Q: What does HSE06 hybrid DFT give for the ThPt₂B₂C(100) surface in I4/mmm (5.7 Å film)?
A: The electron work function is 4.34 eV.

Q: What does r2SCAN+rVV10 give for the FePt₃Ni₄(010) surface in Immm (9.4 Å film)?
A: The electron work function is 5.18 eV.

Task: estimate the r2SCAN meta-GGA result for the (110) surface of Ti5Mn4Cu in P4/mmm (6.3 Å film) (remark: doubtful).
Answer: electron work function 4.41 eV

Q: What does HSE03 give for the (100) surface of Mn2CrCGe in I4/mcm (5.2 Å film) (remark: doubtful)?
A: The electron work function is 3.86 eV.

Q: What does HSE06 hybrid DFT give for the MgB₄(001) surface in Pnma (11.1 Å film)?
A: The electron work function is 3.71 eV.

Task: estimate the optPBE-vdW result for the TiIr₂Ga(100) surface in I4/mmm (4.1 Å film).
Answer: electron work function 4.35 eV

Task: estimate the HISS result for the (001) surface of Nb5Ru6Pt in Immm (19.0 Å film).
Answer: electron work function 4.62 eV

Task: estimate the r2SCAN meta-GGA result for a (010) film of Ru2CuAl3 (about 12 Å thick ({110} on the underlying cubic axes), with W for the outermost Ru).
Answer: electron work function 4.63 eV